{"compound": "benzene adsorbed on fluorinated monoclinic HfO2(-111), with 18.3 F per nm²", "system": "associative (non-dissociative) adsorption at 0.76 nm⁻²", "method": "rev-vdW-DF2//r2SCAN+rVV10", "remark": "not checked against measurements; the surface is metastable, as it has a lower form", "adsorption energy (negative if bound) [eV]": -0.43}
{"compound": "fluorine-on-oxygen substitutional defect in amorphous indium-gallium-zinc oxide (In:Ga:Zn molar ratio of 4:2:3)", "system": "charge +1, as a fluoride ion, with F bonded to In at 2.18 Å, In at 2.32 Å, In at 2.42 Å, In at 2.46 Å", "method": "DFT (r2SCAN)", "remark": "a learned potential made the glass", "largest harmonic vibrational wavenumber with only the defect atoms free to move [cm-1]": 338, "net charge on that F (Bader partitioning) [e]": -0.81}
{"compound": "grain boundary diffusion of Zn along the Σ5 (210)[001] symmetric tilt grain boundary in fcc Cu", "method": "DFT (r2SCAN)", "remark": "this method missed its lab check", "E(substitutional Zn) − E(most stable Zn state there) [eV]": 0.00, "energy of the Zn–vacancy pair on the Cu lattice sites above the Zn ground-state configuration there [eV]": 0.33, "energy of interstitial or interstitialcy Zn above the most favourable Zn configuration there [eV]": 0.32}
{"compound": "clean W(110)", "system": "tricarbonyl(trimethylenemethane)ruthenium adsorbed on a full inhibitor layer of acetylacetone (enol) (bound by Hacac → C5H7O2* + ½ H2; 2.7 per nm²), simulation cell cross-section 1.48 nm²", "method": "optB88-vdW//r2SCAN+rVV10", "remark": "not checked against measurements", "adsorption energy of the intact molecule, negative when bound [eV]": -0.58}
{"compound": "amorphous gallium zinc oxide with an atomic Ga:Zn ratio of 5:1", "system": "O atom (neighbours Ga at 1.78 Å (which has 4 O), Ga at 1.79 Å (5 O); 2.93 Å from the defect) at an O vacancy (charge 0; the missing O was bonded to 3 Ga; nearest metals Ga at 1.4 Å, Ga at 1.5 Å, Ga at 2.1 Å, Ga at 3.2 Å and Ga at 3.3 Å)", "method": "HSE06 on r2SCAN geometries", "remark": "such values missed their lab check; a learned potential made the glass", "NQCC C_Q for ¹⁷O [MHz]": 5.77, "EFG asymmetry parameter η": 0.82}
{"compound": "alpha-quartz O2Si", "system": "P_Si-H_i complex, charge -1, spin 1/2, about C1 symmetry, nucleus: H with 1 P at 1.44 Å, part of the defect, 1.44 Å from the atom with the most spin", "method": "DD-PBE0 on HSE06 geometries", "remark": "this charge is never the stable one", "isotropic ¹H HFCC a_iso [MHz]": 179, "¹H dipolar hyperfine coupling T (A∥ = a_iso + 2T) [MHz]": 4.83, "integrated spin magnetization in the atom's Voronoi volume [electrons]": 0.131}
{"compound": "BOF(OH)2²⁻ (aq)", "system": "tetrahedral configuration, multiplicity 1", "method": "ωB97M-V/SMD//B3LYP-D4 with 12 explicit outer waters", "total charge on the outer waters from IAO population analysis [e]": -0.66}
{"compound": "Si", "space_group": "Fd-3m", "system": "C on an interstitial site at the Shockley partial with a 90° angle between Burgers vector and dislocation line, Burgers vector 1/6⟨112⟩, line along ⟨110⟩, glide plane (111), core structure: glide set, with the single-period reconstruction, one defect per 15.4 Å of line", "method": "dielectric-dependent r2SCAN hybrid on r2SCAN geometries", "remark": "the same calculation in r2SCAN missed its lab check", "defect–dislocation interaction energy at defect charge q = 0, with attraction counted as positive [eV]": 2.22}
{"compound": "gas-phase ion-pair formation e⁻ + AcOMe → CH3OC(O)CH2⁺ (rearranged) + H⁻ + e⁻", "system": "parent molecule: methyl acetate", "method": "ωB97M-V//ωB97X-D3(BJ)", "remark": "not checked against measurements", "thermochemical threshold at 0 K [eV]": 11.80}
{"compound": "Cu2O(100) with 5.6 bridging OH per nm² (a model of copper's native oxide) versus methylated amorphous SiO2 (a model of SiOCH), with 2.8 Si-CH3 and 1.4 OH per nm²", "system": "initial uptake of bis(ethylcyclopentadienyl)ruthenium after the inhibitor ethanol (100 Pa; a layer with a one-molecule gap in each cell wherever it stays), precursor at 10 Pa", "method": "transition-state theory on optB88-vdW//r2SCAN+rVV10 (no better than guessing on published processes)", "remark": "r2SCAN+rVV10 missed its lab check on sticking probabilities; first steps on ideal surfaces, not a film's selectivity; one patch of a glass that a learned potential made; the slab may have a lower form; this approach missed its lab check on selectivity; uptake on SiOCH is rough; uptake on oxidised Cu is rough", "log₁₀(r(oxidised Cu)/r(SiOCH)), T = 250 °C": 0.7, "log₁₀(r(oxidised Cu)/r(SiOCH)), T = 350 °C": -0.1}
{"compound": "w-CuI with a 180° domain wall on (31-40)", "system": "IDB* model, kink interval 3½ cells, step mechanism: kink motion", "method": "r2SCAN+rVV10", "remark": "not checked against measurements; small changes of the gap are unreliable", "calculated band gap (of a single domain, on the supercell's k-mesh) [eV]": 1.73, "calculated band gap (with the walls, on the supercell's k-mesh) [eV]": 1.70, "upward shift of the valence band top from its single-domain position [eV]": -0.05, "conduction band offset relative to a single domain [eV]": -0.08}
{"compound": "gaseous MeCN⁺", "system": "doublet, cation of: acetonitrile", "method": "ωB97X-D3(BJ)", "length of the shortest C-H bond [Å]": 1.096, "longest C–H bond distance [Å]": 1.123, "C–C separation [Å]": 1.405, "bond length r(C-N) [Å]": 1.205}
{"compound": "bare Rh(111)", "system": "C atom (in CH3In; bonded to 3 H and In) of reacted InMe3 (split into CH3In (on Rh) and 2 × CH3 (on Rh)), coverage 1.01 per nm²", "method": "r2SCAN on r2SCAN+rVV10 geometries", "remark": "other products may be lower", "ground-state Bader charge of C [e]": -0.40}
{"compound": "SiClI3(a) → SiClI2(a) + I(a) on CoSi(100)-Co/Si", "method": "optB88-vdW//rev-vdW-DF2", "remark": "the same calculation in rev-vdW-DF2 missed its lab check; an adsorbate has partly split", "transition-state energy relative to the adsorbed reactant [eV]": 0.03}
{"compound": "clean AlN(10-10)", "system": "band of the N-H stretch of NH bonded to Al and N (one mode per cell) at the reacting site after the step N2H4(g) → N2H3* + H* (at two bonded surface atoms (bare Al and bare N)), supercell cross-section 1.2 nm²", "method": "r2SCAN+rVV10", "remark": "the product may have lower forms", "average length of the stretching bonds [Å]": 1.014, "Cartesian interatomic force constant along the bond [eV/Å²]": 41.2}
{"compound": "V_O defect in the interface region of a-HfO2 on a-InGaZn4O7", "system": "interface 1, depth 0.6 Å into a-InGaZn4O7, CN(Ga) = 1, CN(Hf) = 1, CN(Zn) = 1", "method": "TASK", "remark": "one site in one model; a metastable level in HSE06; the glass itself may hold the carrier; not converged with the cell's size; the same calculation in HSE06 missed its lab check", "E(+1/0) − E_V, with E_V of amorphous InGaZn4O7 [eV]": 1.59}